DFT results

PBEsol+D3 gives CdI2-type SiS2 (uniaxially strained by +1.5% along [11-20]) a lowest optical phonon frequency at Γ (imaginary shown as negative) of 234.1 cm-1.

DFT-HSE06 predicts that CrAu3 [Pm-3m] has a lowest optical phonon frequency at Γ (imaginary shown as negative) of 85.96 cm-1.

MACE-MPA-0 (machine-learned potential) predicts that Hf2MoFe [Fm-3m] has a lowest optical phonon frequency at Γ (imaginary shown as negative) of 113.4 cm-1.

PET-OMAD-S (machine-learned potential) predicts that V3Zn6Al2Ga [C2/m] has a lowest optical phonon frequency at Γ (imaginary shown as negative) of 115.7 cm-1.

DFT-HSE06 predicts that MgLu2Zn [P4/mmm] has a lowest optical phonon frequency at Γ (imaginary shown as negative) of 78.28 cm-1.

DFT-HSE06 gives CsRbHCl [R3m] a lowest optical phonon frequency at Γ (imaginary shown as negative) of 47.36 cm-1.

DFT-HSE06 gives Cs3RbAs4H4 [P1] (under an applied pressure of 3 GPa) a lowest optical phonon frequency at Γ (imaginary shown as negative) of 44.43 cm-1.

DFT-PBEsol predicts that Zn4SeS2Te [Cm] has a lowest optical phonon frequency at Γ (imaginary shown as negative) of 48.20 cm-1.

SevenNet-0 (machine-learned potential) gives Ag7Sn [Fm-3m] ((111) biaxial strain, ε = +0.5%) a lowest optical phonon frequency at Γ (imaginary shown as negative) of 53.60 cm-1.

DFT-PBEsol predicts that LiRuF6 [P312] has a lowest optical phonon frequency at Γ (imaginary shown as negative) of 115.1 cm-1.

PET-OMat-S (machine-learned potential) gives Ni7Ge [Fm-3m] (under biaxial strain of +3.6% in the (001) plane, other dimensions fixed) a lowest optical phonon frequency at Γ (imaginary shown as negative) of 92.56 cm-1.

MACE-MPA-0 (machine-learned potential) gives KRb3Cl4F4 [Amm2] a lowest optical phonon frequency at Γ (imaginary shown as negative) of 51.94 cm-1.

DFT-PBEsol predicts that RbLi2YCl6 [R-3] (+5.4% shear strain between [0001] and [1-100]) has a lowest optical phonon frequency at Γ (imaginary shown as negative) of 37.02 cm-1.

DFT-PBEsol predicts that KAgTl2O2 [Cm] (keeping the KNaTl2O2 lattice) has a lowest optical phonon frequency at Γ (imaginary shown as negative) of 41.71 cm-1.

DFT-PBEsol gives CrMn2Ni [P4/mmm] (uniaxially strained by +1.5% along [100]) (remark: doubtful) a lowest optical phonon frequency at Γ (imaginary shown as negative) of 185.7 cm-1.

DFT (LDA) predicts that InP ((110) biaxial strain, ε = -2%) has a lowest optical phonon frequency at Γ (imaginary shown as negative) of 314.7 cm-1.

DFT-HSE06 predicts that ilmenite-type ZnSnO3 [R-3] has a lowest optical phonon frequency at Γ (imaginary shown as negative) of 115.4 cm-1.

DFT-PBEsol gives CsKAuAs [P21/m] (under an applied pressure of 2 GPa) a lowest optical phonon frequency at Γ (imaginary shown as negative) of 44.78 cm-1.

MACE-MPA-0 (machine-learned potential) gives cubic MgO2 (uniaxially strained by +1.5% along [001]) a lowest optical phonon frequency at Γ (imaginary shown as negative) of 179.2 cm-1.

DFT-PBEsol predicts that ScZrN2 [R-3m] has a lowest optical phonon frequency at Γ (imaginary shown as negative) of 204.7 cm-1, a ρ_ab (phonon-limited, 300 K) of 11.27 μΩ cm, a c-axis ρ_e-ph at 300 K of 11.93 μΩ cm, an electron-phonon coupling parameter of 0.449 and an electron mean free path at 300 K of 9.214 nm.

PET-OMAD-S (machine-learned potential) predicts that ZnSi3 [P-6m2] has a lowest optical phonon frequency at Γ (imaginary shown as negative) of -76.37 cm-1.

HSE06+D3(BJ) gives TaS2 [R-3m] (+6.75% shear strain between [11-20] and [1-100]) a lowest optical phonon frequency at Γ (imaginary shown as negative) of 237.3 cm-1.

DFT-PBEsol gives LiVTe2 [P63/mmc] (under biaxial strain of +2% in the (0001) plane, other dimensions fixed) a lowest optical phonon frequency at Γ (imaginary shown as negative) of 33.56 cm-1.

DFT-r2SCAN gives NaLiBe2As2 [P-3m1] a lowest optical phonon frequency at Γ (imaginary shown as negative) of 70.71 cm-1, a direction-averaged optical dielectric constant of 7.905 and a polarization-averaged long-wavelength refractive index of 2.812.